{"compound": "amorphous InGaZnO4 (cooled at 3 K/ps)", "system": "In atom (with a share of the trapped electrons; neighbours O at 2.12, 2.22, 2.27 and 2.28 Å; nearest metal In at 2.82 Å; 4.11 Å from the defect) at interstitial H (charge -1; as a hydroxyl; nearest metals In at 2.3 Å, Ga at 2.5 Å, In at 2.5 Å, Ga at 2.8 Å and Zn at 3.0 Å)", "method": "HSE06 ΔSCF on r²SCAN geometries", "remark": "not checked against measurements; a learned potential made the glass; metals trap two of the electrons, and in HSE06 such forms are almost never as stable as charge +1; without the cell's charged background, about 0.2 eV higher per unit of positive charge", "core-level In 3d binding-energy shift (relative to its element's mean in the defect-free film) [eV]": -0.86}
{"compound": "In₂O₃ (amorphous)", "system": "nearest metal to an H on metal at interstitial H (charge -1)", "method": "LAK ΔSCF on r²SCAN geometries", "remark": "not checked against measurements; a learned potential made the glass; without the cell's charged background, about 0.2 eV higher per unit of positive charge; some sites include a lasting rearrangement of the glass; most sites probably have a lower form", "core-level In 3d binding-energy shift (relative to its element's mean in the defect-free film, mean over 16 sites where that is In) [eV]": -0.21, "core-level In 3d binding-energy shift (relative to its element's mean in the defect-free film, lowest of 16 sites where that is In) [eV]": -0.57, "core-level In 3d binding-energy shift (relative to its element's mean in the defect-free film, highest of 16 sites where that is In) [eV]": 0.20, "core-level In 3d binding-energy shift (relative to its element's mean in the defect-free film, mean over the 4 sites where it's bonded to 4 O and 1 H) [eV]": -0.04, "core-level In 3d binding-energy shift (relative to its element's mean in the defect-free film, mean over the 11 sites where it's bonded to 5 O and 1 H) [eV]": -0.29}